Calculated properties

Compound	Symmetry	Case	Method	Remark	Result
Cu₂Sn₃	-	(0001) film, about 8 Å thick, with Ni for the outermost Cu	DFT-r2SCAN	doubtful	density of states within about 0.2 eV of the Fermi level 0.596 states/eV per atom
rhombohedral YAu₄Zn₃	R-3m, rhombohedral	(10-10) facet, 3.8 Å film	N12	doubtful	density of states within about 0.2 eV of the Fermi level 0.477 states/eV per atom
tetragonal SrYGa₄	I-4m2, tetragonal	(100) facet, 6.3 Å film	r²SCAN+SOC	-	density of states within about 0.2 eV of the Fermi level 0.713 states/eV per atom
monoclinic RuBiAs	P2₁/c, monoclinic	(001) facet, 9.0 Å film	r²SCAN+SOC	-	density of states within about 0.2 eV of the Fermi level 0.611 states/eV per atom
monoclinic Ni₂Cu	C2/c, monoclinic	(001) facet, 6.1 Å film	DFT-PBEsol	-	density of states within about 0.2 eV of the Fermi level 1.706 states/eV per atom; spin polarisation near the Fermi level -77.67 %; largest spin moment on one atom 0.590 μB
YNiCu	-	(110) film, about 9 Å thick (on the ordered crystal's own axes)	DFT-HSE06	-	density of states within about 0.2 eV of the Fermi level 0.419 states/eV per atom
NbRh8	I4/mmm	(100) surface, 8.1 Å film	DFT-HSE06	-	density of states within about 0.2 eV of the Fermi level 0.854 states/eV per atom
Ag2Cu3	P4/nmm	-	DFT-HSE06	-	density of states within about 0.2 eV of the Fermi level 0.255 states/eV per atom
tetragonal La₂Pt₂In	P4/mbm, tetragonal	-	DFT-HSE06	doubtful	density of states within about 0.2 eV of the Fermi level 0.362 states/eV per atom
tetragonal CaCuSn	P4/nmm, tetragonal	(100) facet, 4.4 Å film	DFT-HSE06	doubtful	density of states within about 0.2 eV of the Fermi level 0.434 states/eV per atom
tetragonal Mn₅ZnGa₂	I4/mmm, tetragonal	(100) facet, 3.8 Å film	HSE12	doubtful: the cells may be in different spin or electronic states, so their differences needn't come from the stated change	density of states within about 0.2 eV of the Fermi level 0.257 states/eV per atom; spin polarisation near the Fermi level 19.47 %; largest spin moment on one atom 4.189 μB
tetragonal CaZn₂GaSi	I-4m2, tetragonal	(100) facet, 6.0 Å film	DFT-PBEsol	doubtful	density of states within about 0.2 eV of the Fermi level 0.415 states/eV per atom